HSE06 hybrid DFT predicts that Sn_Zn point defect close to the interface of amorphous Al2O3 on amorphous InGaZn4O7 (0.3 Å into the amorphous Al2O3 from interface 2, at a site bonded to 3 O) (remark: one site in one model; a metastable level; this method missed its lab check; includes rebonding) has a vertical level above valence band of amorphous InGaZn4O7 (charge +1 to +2) of 0.36 eV, a relaxation energy after the vertical transition (charge +1 to +2) of 1.73 eV and a mass-weighted displacement ΔQ between the charge states (+2/+1) of 9.7 amu^½ Å.